Simulation summary

We ran r²SCAN ΔSCF on r²SCAN+rVV10 geometries on a surface Co atom (bonded to 7 Si, and to Ti of the adsorbate; 0.7 Å below the adsorbate-free surface's top heavy atom) beside intact adsorbed Ti(OMe)4 on clean Si-Co-Si trilayer-terminated CoSi2(111) (adsorption density 0.91 nm⁻²) (remark: its lab check passed, but had no case like this) and found that its cobalt 2p3/2 core-electron binding energy shift (ΔCEBE) from the same level in the substrate is 0.31 eV, its Co 2p3/2 XPS shift due to initial-state effects, measured from the substrate's own peak is 0.31 eV and its final-state contribution to the Co 2p3/2 core-level shift relative to the substrate peak is 0.00 eV.

We ran RPBE ΔSCF on r²SCAN+rVV10 geometries on a surface Co atom (bonded to H and 9 Co, and to Si of the adsorbate; 0.1 Å above the adsorbate-free surface's top heavy atom; one of 4 alike) beside intact adsorbed Si2H6 on clean Co(0001) (adsorption density 1.19 nm⁻²) (remark: its lab check passed, but had no case like this; partly dissociated, with a bond stretched by over 18%; at best metastable, as a reacted form is lower; about the mean of a spin-split line) and found that its cobalt 2p3/2 core-electron binding energy shift (ΔCEBE) from the same level in the substrate is 0.05 eV.